DFT results

ScV₂B₆ in No. 191 was studied in r2SCAN+rVV10, where its DOS within ~0.4 eV of EF equals 0.305 states/eV per atom. Within PET-OMAD-S (machine-learned potential), La₃Rh₂In₃ (010) in No. 12 (11.9 Å thick) is found to have a surface energy σ of 1.05 J m-2. ZrMnGe in I4/mmm was studied in DFT-PBEsol, where its magnetic moment equals 0.57 μB/atom. An O substitutional on N (site 3 of 3) in WMo₄N₅ in No. 187 (sublattice concentration 1/20) was studied in optPBE-vdW (remark: doubtful: it includes the strain energy of another functional's geometry), where its ΔE_sub equals -0.59 eV.